DFT results

Cs3SbO3 (space group P2_13)
functional: r²SCAN+rVV10 and r²SCAN
max. thickness-shear k²: 0.3 %
highest e31,f under substrate clamping: 0.05 C/m²
(e31,f²/ε)_max: 0.03 GPa

ZnFeO5P (space group Cc)
functional: r²SCAN+U and HSE06
max. thickness-shear k²: 9.7 %
highest e31,f under substrate clamping: 1.24 C/m²
(e31,f²/ε)_max: 10.8 GPa

Cr3B7O13Br (space group F-43c)
functional: r²SCAN+U and HSE06
max. thickness-shear k²: 3.2 %
highest e31,f under substrate clamping: 0.60 C/m²
(e31,f²/ε)_max: 4.3 GPa

VAg3S4 (space group P-43m)
functional: r²SCAN+rVV10 and r²SCAN
max. thickness-shear k²: 1.4 %
highest e31,f under substrate clamping: 0.11 C/m²
(e31,f²/ε)_max: 0.22 GPa

AlInAg2Te4 (space group I-4)
functional: r²SCAN+rVV10 and r²SCAN
max. thickness-shear k²: 0.9 %
highest e31,f under substrate clamping: 0.14 C/m²
(e31,f²/ε)_max: 0.2 GPa

Hg3AsSe4I (space group P63mc)
functional: r²SCAN+rVV10 and r²SCAN
max. thickness-shear k²: 1.0 %
highest e31,f under substrate clamping: 0.14 C/m²
(e31,f²/ε)_max: 0.19 GPa

SnCr2MgSe6 (space group R3)
functional: r²SCAN and HSE06
max. thickness-shear k²: 0.8 %
highest e31,f under substrate clamping: 0.27 C/m²
(e31,f²/ε)_max: 0.5 GPa

Cd3TeS2 (space group Fdd2)
functional: r²SCAN+rVV10 and r²SCAN
max. thickness-shear k²: 3.0 %
highest e31,f under substrate clamping: 0.27 C/m²
(e31,f²/ε)_max: 0.86 GPa